Computed values

When InGa3Se6 (P1) is calculated with r2SCAN, the crystal density is 5.00 g/cm³, the E_hull (compound itself excluded from the hull) is 9 meV/atom and the cohesive energy per atom is 3.31 eV atom⁻¹.